When an adlayer of SiH on Si-terminated tetragonal WSi2(112) (1.24 nm² cell) is calculated with rev-vdW-DF2 (remark: the surface itself rearranges; lies above a mixture of thinner and denser layers in rev-vdW-DF2; may be far too high, as forms that rebuild the surface were set aside), the work function (7.2 per nm²) is 4.29 eV and the mean Bader charge per adsorbate (7.2 per nm²) is -0.02 e.
When an O atom (bonded to 2 In and 1 Ga; 3.53 Å from the defect) at an O vacancy holding two H (charge 0; as two H on metals; the missing O was bonded to 3 In and 1 Zn; nearest metals Zn at 2.1 Å, In at 2.2 Å, In at 2.3 Å, In at 2.5 Å and Zn at 3.1 Å) in a-In–Ga–Zn–O with cation ratio In:Ga:Zn = 4:2:3 is calculated with HSE06 on r²SCAN geometries (remark: such values missed their lab check; a learned potential made the glass), the quadrupole coupling C_Q of ¹⁷O is 5.40 MHz.
We ran GGA-PBEsol on rutile TiO2 with 1 Ta for Ti and 1 N for O in 8 formula units (lowest arrangement found, stress-free, space group Cm, the ideal rutile cell's axes a ≤ b, single domain at 0 K and fixed strain) (remark: the same calculation in r2SCAN+rVV10 missed its lab check; the cell is polar, so this may be a frozen ferroelectric's response; undoped rutile TiO2 comes out much too soft) and found that its mean static permittivity is 191, its static permittivity along a is 168, its static permittivity along b is 168 and its static permittivity along c is 236.
We ran GGA-PBEsol on oxygen-deficient Al-doped rutile TiO2 (2 Ti-site Al and 1 O vacancy in 8 f.u.) (lowest arrangement found, (101) film clamped to the lattice of RuO2, space group P1, the ideal rutile cell's axes) (remark: the same calculation in PBEsol on the r2SCAN+rVV10 structure missed its lab check) and found that its optical permittivity along a is 5.62, its optical permittivity along b is 5.51 and its optical permittivity along c is 6.49.
We ran HSE on Pd3Tl2S2 in R-3m (r2SCAN structure) and found that its mean Fermi velocity is 5.43 ×10⁵ m/s.
When the gas-phase dissociative electron attachment e⁻ + GeH2 → GeH⁻ + H is calculated with PBE0-D3(BJ)//ωB97X-D3(BJ) (remark: not checked against measurements), the thermochemical threshold energy at 0 K is 1.59 eV.
When a C atom (bonded to 2 H, N and C; one of 2 alike) of intact adsorbed SiH3(NEt2) on clean NiAl(110) surface (coverage 1.08 per nm²) is calculated with r²SCAN+rVV10, the bond length C-H is 1.09 Å, the bond length C-N is 1.49 Å, the bond length C-C is 1.52 Å and the height above the adsorbate-free surface's top heavy atom is 3.0 Å.
We ran ωB97M-V//ωB97X-D3(BJ) on the gas-phase dissociation VMe2⁻ → VMe⁻ + CH3 (remark: not checked against measurements) and found that its dissociation energy at 0 K is 2.37 eV.